Computed values

Crystal	Space group	Theory	Remark	net magnetization [μB/atom]
LiEuBeF5	P3	r²SCAN	the magnetic order is undecided	0.9